First-principles data

Crystal, Symmetry, System, Theory, Remark, Result
rock-salt indium(II) telluride, -, -, rVV10, -, electronic DOS in a window of about ±0.2 eV centered on the Fermi energy 0.514 states/eV per atom; Fermi velocity averaged over the Fermi surface 9.138 10⁵ m/s
RuCu2Co2, I4/mmm, on the lattice of RuRh2Co2, r²SCAN+rVV10, -, electronic DOS in a window of about ±0.2 eV centered on the Fermi energy 1.007 states/eV per atom; electron spin polarization in an energy window around EF -31.83 %; highest spin moment of any atom 1.870 Bohr magnetons
FeCoB2, Pmc2_1, -1.2% biaxial strain in the (001) plane, vdW-DF-C09, -, electronic DOS in a window of about ±0.2 eV centered on the Fermi energy 0.569 states/eV per atom; electron spin polarization in an energy window around EF -59.63 %; highest spin moment of any atom 1.000 Bohr magnetons
LuPtCd2, P4/mmm, -, PBE, -, electronic DOS in a window of about ±0.2 eV centered on the Fermi energy 0.479 states/eV per atom; Fermi velocity averaged over the Fermi surface 6.505 10⁵ m/s
zinc monoxide, P4_2/mmc, -, PBEsol, doubtful, electronic DOS in a window of about ±0.2 eV centered on the Fermi energy 0.042 states/eV per atom
CPb3, P-4m2, -, r2SCAN, -, electronic DOS in a window of about ±0.2 eV centered on the Fermi energy 0.462 states/eV per atom; Fermi velocity averaged over the Fermi surface 6.822 10⁵ m/s
WC-type niobium(III) nitride, -, -, r2SCAN, -, electronic DOS in a window of about ±0.2 eV centered on the Fermi energy 0.078 states/eV per atom
CuWMoAl, F-43m, -, PBE, -, electronic DOS in a window of about ±0.2 eV centered on the Fermi energy 0.553 states/eV per atom; Fermi velocity averaged over the Fermi surface 5.132 10⁵ m/s; Hill shear modulus 41.61 GPa; aggregate Young's modulus Y (VRH) 116.4 GPa; elastic modulus C11 206.7 GPa; elastic modulus C12 185.4 GPa